With DFT-r2SCAN, we obtain for HfPd₃Zr₂ (space group P4mm) a density ρ of 10.19 g cm⁻³, an energy above the lowest-energy combination of other phases of 40 meV/atom, an E_coh of 5.65 eV per atom and an electronic density of states at the Fermi level N(E_F) of 0.67 per eV per atom.
With DFT-r2SCAN, we obtain for Fe₃Pd (space group P4/nmm) a density ρ of 8.95 g cm⁻³, an energy above the lowest-energy combination of other phases of -9 meV/atom, an E_coh of 4.59 eV per atom and an electronic density of states at the Fermi level N(E_F) of 0.57 per eV per atom.
With r²SCAN+D4, we obtain for Ga₄S₄Sb₃ (space group C2) (NM calculation) a density ρ of 4.29 g cm⁻³.
Calculations on BiTiW (space group P4/nmm) with DFT-r2SCAN yield a density ρ of 11.51 g cm⁻³, an energy above the lowest-energy combination of other phases of 98 meV/atom, an E_coh of 5.05 eV per atom and an electronic density of states at the Fermi level N(E_F) of 0.68 per eV per atom.
With r²SCAN+rVV10, we obtain for WMoSe2S2 (space group P-6m2) a density ρ of 7.17 g cm⁻³, an energy above the lowest-energy combination of other phases of 15 meV/atom and an E_coh of 5.15 eV per atom.
Calculations on AsPS3 (space group P21/c) with r²SCAN+rVV10 yield a density ρ of 2.90 g cm⁻³, an energy above the lowest-energy combination of other phases of 38 meV/atom and an E_coh of 3.34 eV per atom.
Calculations on K₂PtTe₃ (space group C2/m) with r²SCAN+rVV10 yield a density ρ of 5.65 g cm⁻³, an energy above the lowest-energy combination of other phases of 150 meV/atom and an E_coh of 3.26 eV per atom.
With r²SCAN+rVV10, we obtain for TaNCl2 (space group C2/m) a density ρ of 4.71 g cm⁻³, an energy above the lowest-energy combination of other phases of 56 meV/atom and an E_coh of 5.40 eV per atom.
Calculations on O₇Sn₂Ta₂ (space group C2/c) with DFT-r2SCAN yield a density ρ of 7.08 g cm⁻³, an energy above the lowest-energy combination of other phases of 29 meV/atom and an E_coh of 6.32 eV per atom. In experiments on O7Sn2Ta2 (sukulaite, Fd-3m), the density is 8.33 g/cm³ (synthetic).
Calculations on Ag7Al7TcHF32 (space group P1) with DFT-r2SCAN yield a density ρ of 4.54 g cm⁻³, an energy above the lowest-energy combination of other phases of 61 meV/atom and an E_coh of 4.54 eV per atom.
With DFT-r2SCAN, we obtain for Ba₂Ca₂H₅RbS₄Sr₂ (space group C2/m) a density ρ of 3.31 g cm⁻³, an energy above the lowest-energy combination of other phases of 36 meV/atom and an E_coh of 3.72 eV per atom.
With DFT-r2SCAN, we obtain for MnGa14SnAs16 (space group I-42m) a density ρ of 5.25 g cm⁻³, an energy above the lowest-energy combination of other phases of 16 meV/atom and an E_coh of 3.29 eV per atom.
Calculations on B₂Ni₃O₆ kotoite with r²SCAN+U yield a density ρ of 4.86 g cm⁻³ and an energy above the lowest-energy combination of other phases of -11 meV/atom.
With r²SCAN+rVV10, we obtain for HgSe (space group P-3m1) a density ρ of 8.11 g cm⁻³, an energy above the lowest-energy combination of other phases of 124 meV/atom and an E_coh of 1.83 eV per atom. Experiment gives HgSe (F-43m) a cohesive energy of 80 kcal/mol. Experiment gives HgSe (tiemannite, F-43m) a density of 8.3 g/cm³.
Calculations on AgAu₂KPt₂ (space group Cmmm) with DFT-r2SCAN yield a density ρ of 12.50 g cm⁻³, an energy above the lowest-energy combination of other phases of 152 meV/atom, an E_coh of 3.72 eV per atom and an electronic density of states at the Fermi level N(E_F) of 0.42 per eV per atom.
Calculations on BCuPt₂ (space group Cmcm) with DFT-r2SCAN yield a density ρ of 15.55 g cm⁻³, an energy above the lowest-energy combination of other phases of -13 meV/atom, an E_coh of 5.60 eV per atom and an electronic density of states at the Fermi level N(E_F) of 0.25 per eV per atom.
Calculations on Gd₂O₂Se₂V (space group R3̄m) with DFT-r2SCAN yield a density ρ of 7.21 g cm⁻³ and an energy above the lowest-energy combination of other phases of 7 meV/atom.
With DFT-r2SCAN, we obtain for CuGdMg₅O₁₂Sr₅ (space group P2₁/m) a density ρ of 5.15 g cm⁻³, an energy above the lowest-energy combination of other phases of 127 meV/atom and an E_coh of 5.26 eV per atom.
Calculations on O₃Rh₂ (space group R3̄c) with DFT-r2SCAN yield a density ρ of 7.97 g cm⁻³ and an E_coh of 4.77 eV per atom. Measurements on O3Rh2 (R-3c) find a density of 8.2 g/cm³ (hexagonal, 298 K).
With DFT-r2SCAN, we obtain for pyrochlore O₇Os₂Y₂ a density ρ of 8.42 g cm⁻³, an energy above the lowest-energy combination of other phases of 33 meV/atom and an E_coh of 6.40 eV per atom.
Calculations on CsIn₃Pt₂ (space group P3̄m1) with r²SCAN+rVV10 yield a density ρ of 8.83 g cm⁻³, an energy above the lowest-energy combination of other phases of 57 meV/atom, an E_coh of 3.93 eV per atom and an electronic density of states at the Fermi level N(E_F) of 0.36 per eV per atom.
With DFT-r2SCAN, we obtain for O₁₇W₆ (space group P2/m) a density ρ of 7.12 g cm⁻³, an energy above the lowest-energy combination of other phases of 8 meV/atom, an E_coh of 6.48 eV per atom and an electronic density of states at the Fermi level N(E_F) of 0.16 per eV per atom.
Calculations on Nb₂O₇Y₂ (space group I4₁md) with DFT-r2SCAN yield a density ρ of 5.85 g cm⁻³, an energy above the lowest-energy combination of other phases of 68 meV/atom and an E_coh of 7.04 eV per atom.
With DFT-r2SCAN, we obtain for Zr6In3C4 (space group P63/mmc) a density ρ of 6.94 g cm⁻³, an energy above the lowest-energy combination of other phases of 23 meV/atom, an E_coh of 6.34 eV per atom and an electronic density of states at the Fermi level N(E_F) of 0.38 per eV per atom.
Calculations on VTcSi4 (space group P21/m) with DFT-r2SCAN yield a density ρ of 5.43 g cm⁻³, an energy above the lowest-energy combination of other phases of 28 meV/atom, an E_coh of 5.41 eV per atom and an electronic density of states at the Fermi level N(E_F) of 0.17 per eV per atom.
Calculations on H₄S₂Ta₅ (space group I4/mmm) with DFT-r2SCAN yield a density ρ of 12.57 g cm⁻³, an E_coh of 5.36 eV per atom and an electronic density of states at the Fermi level N(E_F) of 0.413 per eV per atom.
Calculations on Hf₂Te₃ (space group P3m1) with r²SCAN+D4 yield a density ρ of 8.96 g cm⁻³, an energy above the lowest-energy combination of other phases of 100 meV/atom and an electronic density of states at the Fermi level N(E_F) of 0.69 per eV per atom.
Calculations on Mg₅S₂Se₂Te (space group I4̄m2) with r²SCAN+rVV10 yield a density ρ of 3.03 g cm⁻³, an energy above the lowest-energy combination of other phases of 59 meV/atom and an E_coh of 3.73 eV per atom.
Calculations on As₂CdSi (space group Pna2₁) with DFT-r2SCAN yield a density ρ of 5.03 g cm⁻³, an energy above the lowest-energy combination of other phases of -45 meV/atom and an E_coh of 3.06 eV per atom. Measurements on As2CdSi (chalcopyrite, I-42d) find a density of 5.12 g/cm³ (from lattice constants).
Calculations on Na₆S₈SbTa (space group P4̄) with r²SCAN+rVV10 yield a density ρ of 3.21 g cm⁻³, an energy above the lowest-energy combination of other phases of 5 meV/atom and an E_coh of 3.80 eV per atom.
Calculations on Ca4Y4Mn3SnNb4O24 (space group P1) with DFT-r2SCAN yield a density ρ of 5.16 g cm⁻³, an energy above the lowest-energy combination of other phases of 71 meV/atom and an E_coh of 6.33 eV per atom.
Calculations on O₅VW (space group P2₁2₁2₁) with r²SCAN+U yield a density ρ of 4.67 g cm⁻³.